Si dangling bond (three O back bonds) near the interface of SiO2 with the polar faces of 4H-SiC, 4.6 Å into the amorphous SiO2 from interface 1, the Si face, (0001), of 4H-SiC against SiO2, total charge 0, reaction: Si-Cl + H2O → Si-OH + HCl
functional: DFT-r2SCAN
remark: one path at one site in one model; an end point may not be fully relaxed; the path dips below its end; the products have a lower arrangement; not checked against measurements
final-state energy relative to the isolated neutral passivated site and gas-phase H2O: -0.18 eV

bare TiN(100) surface, inhibitor layer of diethyl sulfide (bound by Et2S → C2H5S* + C2H5*), cell footprint 1.78 nm²
functional: r²SCAN+rVV10
remark: this method missed its lab check on layers' densities and losses
reaction energy per additional molecule on increasing the coverage from 0 to 0.6 nm⁻²: -1.61 eV
reaction energy per additional molecule on increasing the coverage from 0.6 to 1.1 nm⁻²: -1.63 eV
reaction energy per additional molecule on increasing the coverage from 1.1 to 1.7 nm⁻²: -1.55 eV
reaction energy per additional molecule on increasing the coverage from 1.7 to 2.2 nm⁻²: -1.33 eV

InGaZnO4 (amorphous, low density, 5.24 g/cm³), Ga atom (with a share of the trapped electrons; neighbours O at 1.84, 1.84 and 2.00 Å; nearest metal Ga at 2.42 Å; 3.32 Å from the defect) at interstitial H (charge -1; as a hydroxyl; nearest metals Zn at 2.5 Å, Ga at 2.7 Å, In at 2.9 Å, Ga at 3.3 Å and Ga at 3.6 Å)
functional: DFT-r2SCAN
remark: a learned potential made the glass; metals trap two of the electrons, and in HSE06 such forms are almost never as stable as charge +1; includes a lasting rearrangement of the glass
change in s-orbital occupation in the atomic sphere relative to the same atom in the defect-free structure: 0.09

gas-phase reaction Ti(SiH3)4 → Ti(SiH3)3 + SiH3
functional: PBE0-D3(BJ)
remark: a species has a lower, rearranged form
d(Ti-Si) to the leaving ligand in the reactant: 2.600 Å
summed Wiberg-Mayer bond order to the departing ligand: 0.93
relaxed force constant of the breaking bond: 105 N/m
net Bader charge on the leaving group in the reactant: -0.34 e
electronic dissociation energy to frozen fragments: 170 kJ/mol

In1 N1 (P6_3mc), IDB* configuration of the (11-20) inversion domain boundary, repeat distance 30 Å
functional: TASK on r²SCAN geometries
remark: not checked against measurements; a shift away from the gap comes only from the repetition
computed decrease in band gap: -0.013 eV
valence-band offset relative to the perfect crystal (positive when the edge is higher): 0.009 eV
E_CBM − E_CBM(perfect crystal): 0.022 eV

Ru(0001) (clean surface), C atom (in C5H5; bonded to H and 2 C, and to Ru of the surface; one of 4 alike) of the adsorbed product of the step RuCp2 → Ru(C5H5)* + C5H5*, adsorbed at an areal density of 0.99/nm²
functional: r²SCAN+rVV10
remark: the product may have lower forms
interatomic distance between bonded C and H atoms: 1.08 Å
smallest bonded C–C distance: 1.45 Å
longest C–C bond length: 1.47 Å
r(C_ads–Ru_surf): 2.17 Å
height z (z = 0 at the top heavy atom of the adsorbate-free surface): 2.1 Å

Mo1 Si2 (I4/mmm), Mn substituting for Mo (Mn_{Mo})
functional: RPBE + defect scattering theory
remark: not checked against measurements; only the initial slope, as a whole at.% may add far less; it's magnetic in only some functionals
isotropic average of the dilute-limit defect resistivity per at.%: 33.5 μΩ cm per at.%

polar orthorhombic (Pca2_1) HfO2, Al on 6.25% of cation sites, Ti on 3.12% of cation sites, compensating O vacancies on 1.56% of O sites, cell relaxed to zero stress, single Hf29Al2TiO63 SQS, lowest-energy polarization inversion path found with no imposed uniformity, 32 f.u.
functional: DFT (LDA)
remark: not checked against measurements; the saddle is unconfirmed
switching barrier Eb: 35.9 meV per formula unit

Ca/Si co-substituted wurtzite GaN with cation-site fractions of 8.33% Ca and 8.33% Si, fully relaxed, single Ga40Ca4Si4N48 SQS
functional: r²SCAN+rVV10
remark: not checked against measurements
a-axis lattice constant: 3.201 Å
unit-cell parameter c: 5.211 Å

gas-phase dissociative ionization e⁻ + CF3C≡CF → CF3⁺ + C2F + 2 e⁻, parent molecule: tetrafluoropropyne
functional: r²SCAN-D4//ωB97X-D3(BJ)
thermochemical threshold at 0 K: 14.18 eV

Si(001)-(2×1) slab with the remaining surface sites passivated by hydrogen, band of the antisymmetric Sn-H stretch of SnH3 bonded to Ge (2 modes per cell) at the reacting site after the step SnH4(g) → SnH3* + H* (at the two atoms of one dimer (bare Ge and bare Ge)), cell covering 2.4 square nanometres
functional: r²SCAN+rVV10
remark: not checked against measurements; this method's intensities are noisy on Si and Ge, and weak ones by twofold or more; the product may have lower forms
infrared band strength per cell for out-of-plane polarisation: 27 km/mol

B in place of one Ti atom 1.3 Å below the Al-terminated Al3Ti(110) surface, B relaxes off the site
functional: r²SCAN+rVV10 on rescaled rev-vdW-DF2 geometries
remark: the same calculation in rev-vdW-DF2 missed its lab check on pure metals; metastable, as a structure with a displaced host atom lies lower
ΔE for host + BH3(g) → host with B in place of one Ti + 3/2 H2(g) + Ti(s): 2.59 eV
seg. energy (ref. like site at depth 4.0 Å, negative favors this site): 0.08 eV

pair of neutral Kr and Rh atoms in vacuum, vs. Ecm, classical scattering on the repulsive part of V(r), lowest state found
functional: scalar-relativistic PBE0
remark: not checked against measurements
MTCS at 100 eV: 4.63 Å²
MTCS at 300 eV: 2.99 Å²
MTCS at 1000 eV: 1.67 Å²
MTCS at 3000 eV: 0.868 Å²

gas-phase dissociative electron attachment e⁻ + HNEtMe → NEtMe + H⁻, parent molecule: ethylmethylamine
functional: PBE0-D3(BJ)//ωB97X-D3(BJ)
remark: not checked against measurements
thermochemical threshold at 0 K: 3.19 eV

non-polar orthorhombic (Pbcn) HfO2 with La on 3.12% of the cation sites, Al on 3.12% of the cation sites and compensating vacancies on 1.56% of the O sites, stress-free, one quasi-random Hf30LaAlO63 cell
functional: DFT-r2SCAN
remark: not checked against measurements
total energy difference with respect to the polar Pca2_1 polymorph: 26.0 meV per formula unit

gaseous GaBr3(CO), name: tribromo(carbonyl)gallium
functional: ωB97M-V//ωB97X-D3(BJ)
contribution of bromine 4p atomic orbitals to the molecular orbital that loses an electron on vertical ionization: 100 %
r_rms (ionized orbital, vertical ionization): 2.3 Å

a single W adatom on Ta(110) with In in a quarter of its top layer
functional: DFT-PBEsol
remark: not checked against measurements; probably depends on the cell's size; the added element's arrangement is assumed
ΔE_hop, easy direction: 1.738 eV

4H-SiC, Cr substituting for C (Cr_{C}), off-site Cr_C(k) center in the 4H lattice, similar to a vacancy-interstitial complex, q = +1, spin state 2S = 3
functional: DFT-HSE06
remark: from a small supercell, whose images affect the defect strongly
smallest eigenvalue of the on-site force-constant matrix of Cr: 14.5 eV/Å²
on-site force constant of Cr along the intermediate principal axis: 27.4 eV/Å²
on-site spring constant k_max of chromium in the direction of greatest stiffness: 27.5 eV/Å²

nitrogen substituting for oxygen in amorphous indium gallium zinc oxide (In:Ga:Zn = 4:2:3), first shell of the O site before the defect is introduced: Zn at 2.08 Å, In at 2.11, 2.18 and 2.21 Å
functional: HISS
remark: a learned potential made the glass; not checked against measurements, and a related check on crystals missed; a single hole may be bound too weakly; one site in one model
effective U of the defect: 0.42 eV

pristine wurtzite ZnO(10-10), reaction HfCl4 → HfCl3* + Cl* (dissociative adsorption), cell cross-section 1.34 nm² parallel to the surface
functional: rev-vdW-DF2//r²SCAN+rVV10
remark: r2SCAN+rVV10 missed its lab check on barriers
activation barrier relative to the adsorbed state: 0.36 eV
apparent activation energy (TS relative to the separated reactants): -3.09 eV
barrier for the reverse reaction: 0.18 eV

(110) silicon with a SiO2 overlayer, Si dangling bond (backed by three Si, a centre of the Pb family) near the interface, 0.7 Å into the Si from interface 2, total charge 0, reaction: Si• + H2 → Si-H + H
functional: DFT-r2SCAN
remark: one path at one site in one model; the released atom ends up bonded, not free; the same calculation in HSE06 missed its lab check
initial-state energy, EIS, with the lone neutral dangling bond and H2 in the gas phase as the energy zero: 0.48 eV
ETS − E(DB⁰) − E(H2, gas): 1.47 eV
final-state energy on the reaction path, measured from the unreacted neutral dangling bond and isolated H2: 0.82 eV
ΔE(∞), reactants and products each at infinite separation: 1.29 eV

gas-phase reaction Ga(iBu)3 → GaH(iBu)2 + Me2C=CH2
functional: ωB97M(2)//PBE0-D3(BJ)
remark: the same calculation in ωB97M-V missed its lab check
one-step enthalpic barrier at 298 K: 128.4 kJ/mol

non-crystalline HfO2 with 6.7 surface OH groups per square nanometer, reaction GeH4 → GeH3* + H* (with the H going to the surface's O), A = 1.19 nm², P = 10 Pa
functional: transition-state theory on rev-vdW-DF2//r²SCAN+rVV10
remark: this method missed its lab check on sticking probabilities; a by-product's leaving isn't counted; one patch of a glass that a learned potential made; other bonds change too; the product can fall back, so it assumes a further step that takes 1 s; with estimated vibrations
log10 of the net rate per site in s⁻¹ at 150 °C, ignoring competing reactions: -19.0
log10 of the net rate per site in s⁻¹ at 250 °C, ignoring competing reactions: -18.0
log10 of the net rate per site in s⁻¹ at 350 °C, ignoring competing reactions: -17.2
log10 of the net rate per site in s⁻¹ at 450 °C, ignoring competing reactions: -16.7

hcp Ru(0001) under a thin melt-quenched SiO2 layer deposited with about 4 extra O atoms per nm², layer of 42 atoms per nm², mean of 2 samples, 101 Å² surface cell
functional: LAK + Boltzmann transport
remark: the same calculation in r2SCAN missed its lab check; a learned potential made the layer
1 - p (0 for a specular surface): 0.621
Δρ·d per surface, thick-film limit: 4.46 μΩ cm nm